We ran HSE06 on VNbC2 (Pmm2) and found that its electronic density of states near the Fermi level (within about 0.2 eV) is 0.553 states/eV per atom and its average Fermi velocity is 3.482 10⁵ m/s. We ran r2SCAN on Sc3GeTe2 (P-3m1) and found that its theoretical VBM–CBM gap is 0.0 eV. When ScInAl2N4 (No. 115) is calculated with PBEsol, the bulk modulus is 168 GPa. When TiPdPtIn (No. 216) is calculated with HSE06, the theoretical VBM–CBM gap is 0.0 eV. When zircon-type hafnium silicate (+0.5% uniaxial deformation along [001]) is calculated with SevenNet-l3i5 (machine-learned potential), the softest optical mode frequency at q = 0 (negative if unstable) is 135.9 1/cm. We ran HSE12s on Y6PO12 (No. 148) and found that its cell volume per atom is 13 Å³/atom. We ran PBEsol+DMFT on WVS3Se (No. 156) and found that its largest paramagnetic-state d-shell local moment at long times is 0.500 μ_B, its largest equal-time local magnetic moment of any d shell is 1.820 μ_B and its quasiparticle mass enhancement is 1.475. We ran r2SCAN on HfZrSnS6 (No. 149) and found that its hole effective mass mh* harmonically averaged over directions is 0.868 m_e. We ran SCAN on MoNi2Al (No. 123) ([110]–[001] shear strain: +4.5%) and found that its electronic density of states near the Fermi level (within about 0.2 eV) is 0.764 states/eV per atom and its average Fermi velocity is 3.684 10⁵ m/s. We ran LDA (VWN) on Na2MgSiTe4 (I-42m) (on the lattice of Na2MgSiSe4) and found that its theoretical lowest direct band-gap energy E_dir is 0.407 eV. When PtN2O2 (No. 166) ((0001)-plane biaxial strain: +4.5%, cell clamped out of plane) is calculated with HSE06+D3, the theoretical VBM–CBM gap is 2.7 eV. When Cd5Sn3Se8 (No. 166) ((0001)-plane biaxial strain: +3%, cell clamped out of plane) is calculated with optPBE-vdW, the electronic density of states near the Fermi level (within about 0.4 eV) is 0.173 states/eV per atom, the strain energy Es is 15.58 meV atom⁻¹ and the half-trace of the in-plane stress tensor (compression negative) is 3.213 GPa. When Li2AcBSe2S2 (No. 42) is calculated with AK13, the relative permittivity εr (electronic contribution, averaged over directions) is 5.064 and the static refractive index n(0) averaged over directions is 2.250. We ran PBEsol on MoRh3Al2 (P4/mmm) and found that its electronic density of states near the Fermi level (within about 0.2 eV) is 0.385 states/eV per atom, its Voigt–Reuss–Hill shear modulus is 135.0 GPa, its Hill-averaged Young's modulus is 341.0 GPa, its elastic stiffness constant C11 is 438.0 GPa, its elastic stiffness constant C12 is 115.8 GPa and its elastic stiffness constant C13 is 174.6 GPa. When Ta2TiN3 (Cm) is calculated with r2SCAN, the ΔHf is -1.4 eV atom⁻¹. When RbPSe3 (No. 71) (using the RbPS3 cell parameters) is calculated with HSE06, the theoretical VBM–CBM gap is 1.2 eV. When Sn3GeS2Se6 (No. 156) ((0001) plane strained biaxially by -1.6%) is calculated with r2SCAN+D3(BJ) (remark: without LO-TO splitting), the highest optical phonon frequency at Γ is 344 1/cm. We ran r2SCAN on In4GaSb5 (No. 160) and found that its Debye temperature derived from elastic moduli is 210.8 K. When Rb3Li2I5 (No. 71) is calculated with LDA, the cell volume per atom is 35 Å³/atom. We ran HSE06 on IrNiSn4 (No. 123) and found that its ΔHf is -0.3 eV atom⁻¹. We ran PBEsol on Zr3O (No. 167) (remark: without LO-TO splitting) and found that its highest optical phonon frequency at Γ is 454 1/cm. When ScSbTe (No. 129) is calculated with SevenNet-0 (machine-learned potential), the ΔHf is -0.9 eV atom⁻¹. We ran SevenNet-0 (machine-learned potential) on Zr2N2Te (No. 194) (remark: without LO-TO splitting) and found that its highest optical phonon frequency at Γ is 461 1/cm. When Mg3VO4 (P2/c) (-3.6% biaxial strain in the (100) plane) is calculated with HSE06, the total magnetic moment per atom is 0.0 μB/atom. When TaNbP2 (Pmm2) (-1.5% biaxial strain in the (010) plane) is calculated with HSE06, the cell volume per atom is 15 Å³/atom. We ran HSE06+BSE on SrHSCl (No. 186) and found that its binding energy Eb of the lowest-energy direct exciton is 1.236 eV and its BSE refractive index at 589 nm is 1.885. When Al3As2Sb (P3m1) is calculated with PET-OMAD-S (machine-learned potential), the bulk modulus is 61 GPa. We ran MS2 on SrAgIn2Ge (No. 107) and found that its electronic density of states near the Fermi level (within about 0.2 eV) is 0.250 states/eV per atom. When HfPd6Zn (P4/mmm) (-0.75% biaxial strain in the (001) plane) is calculated with HISS, the cell volume per atom is 15 Å³/atom. When BaSrC4 (No. 2) is calculated with r2SCAN, the ΔHf is -0.2 eV atom⁻¹. When BaZn2Bi2 (No. 69) is calculated with HSEsol, the cell volume per atom is 27 Å³/atom. We ran SOGGA11 on Pd6In3Ti2Ga (Cmmm) and found that its cell volume per atom is 17 Å³/atom.